{"formula": "Cd2Zn3Se5", "sg": "I-4m2", "case": "+1.2% (001) biaxial strain", "xc": "RS-DDH", "calculated minimum direct energy gap [eV]": 1.885}
{"formula": "Ta2CSeTe", "sg": "P3m1", "xc": "vdW-DF-cx", "mean atomic volume [A^3/atom]": 18}
{"formula": "Au2HgSiS3Se", "sg": "Cm", "xc": "GW (G0W0@HSE06)", "calculated band-gap energy [eV]": 1.5}
{"formula": "Sc3InAlN5", "sg": "R3m", "xc": "MS2", "mh* (harmonic average over directions) [m₀]": 0.611}
{"formula": "hexagonal lanthanum(III) oxide", "sg": "P-3m1", "xc": "DFT (r2SCAN)", "remark": "doubtful", "mh* (harmonic average over directions) [m₀]": 1.968}
{"formula": "3R-tungsten disulphide", "sg": "R3m", "xc": "MN15", "calculated minimum direct energy gap [eV]": 3.894, "observed": "smallest direct gap 2.06 eV (3R, 77 K, A exciton transition energy, exciton binding not added)"}
{"formula": "NaRhS2", "sg": "R3m", "xc": "HSEsol+SOC", "electron band mass [m₀]": 0.35}
{"formula": "Nb2Pt3S4Se6", "sg": "P3m1", "xc": "HSE06+D3(BJ)", "remark": "doubtful: it includes the strain energy of another functional's geometry", "formation enthalpy [eV/atom]": -0.7}
{"formula": "FePdNi", "sg": "Amm2", "xc": "SevenNet-l3i5 (machine-learned potential)", "remark": "without LO-TO splitting", "highest Γ-point phonon frequency [cm⁻¹]": 275}
{"formula": "FeCoZn", "sg": "P63/mmc", "case": "on the lattice of FeCoSi", "xc": "TM", "DOS within ~0.2 eV of EF [states/eV per atom]": 0.820, "spin polarisation near the Fermi level [%]": -49.17, "highest spin moment of any atom [Bohr magnetons]": 2.491}
{"formula": "Nb6V", "sg": "R-3", "xc": "DFT-LDA", "DOS within ~0.2 eV of EF [states/eV per atom]": 1.522}
{"formula": "Ca3SiO", "sg": "Imma", "case": "+2% uniaxial strain along [100], other dimensions held", "xc": "MACE-MPA-0+D3(BJ) (machine-learned potential)", "strain energy Es [meV/atom]": 3.079, "uniaxial stress (tension positive) [GPa]": 2.310}
{"formula": "Cs2Rh2NiS4", "sg": "Cmcm", "xc": "hybrid DFT (HSE06)", "magnetization M [Bohr magnetons per atom]": 0.2}
{"formula": "MgMn3Se2Te2", "sg": "P3m1", "xc": "DFT (r2SCAN)", "highest spin moment of any atom [Bohr magnetons]": 4.504}
{"formula": "Cu5Al7", "sg": "Amm2", "xc": "EAM (force field)", "lowest optical phonon frequency at Γ (imaginary shown as negative) [cm⁻¹]": 62.29}
{"formula": "KGeP", "sg": "R3m", "xc": "PET-OMat-S (machine-learned potential)", "elastic stiffness coefficient c44 [GPa]": 18.60, "Poisson's ratio from the Hill-averaged bulk and shear moduli": 0.219, "polycrystalline P-wave velocity [km s⁻¹]": 4.585, "transverse elastic wave velocity in the polycrystal [km s⁻¹]": 2.751, "elastic Debye temperature θD [K]": 305.8}
{"formula": "InScN2", "sg": "P-6m2", "xc": "DFT (PBEsol)", "calculated band-gap energy [eV]": 0.3}
{"formula": "C48H20Cl4", "sg": "P-1", "case": "at 2 GPa", "xc": "LC-ωPBE", "calculated minimum direct energy gap [eV]": 6.631}
{"formula": "Sn4C2TeSe", "sg": "P-6m2", "xc": "hybrid DFT (HSE06)", "mean atomic volume [A^3/atom]": 20}
{"formula": "Ti5C4O", "sg": "R-3m", "xc": "SOGGA", "formation enthalpy [eV/atom]": -1.3}
{"formula": "HfPt2S6", "sg": "P-31m", "xc": "r²SCAN+D3(BJ)", "mh* (harmonic average over directions) [m₀]": 0.705, "G_Hill [GPa]": 15.21, "modulus of elasticity (Hill average) [GPa]": 40.34, "elastic stiffness coefficient c11 [GPa]": 126.2, "elastic stiffness coefficient c12 [GPa]": 43.96}
{"formula": "CuAl2S3I", "sg": "Cm", "xc": "TASK", "electron band mass [m₀]": 0.57}
{"formula": "Pb6Si3C", "sg": "I-4m2", "xc": "BLYP", "calculated band-gap energy [eV]": 0.0}
{"formula": "cadmium(II) telluride", "sg": "P42/mnm", "case": "applied [001]–[110] shear of +2.25%", "xc": "DD-RSH-CAM", "calculated band-gap energy [eV]": 1.7, "observed": "unstrained CdTe (F-43m): band gap 1.47 eV (300 K)"}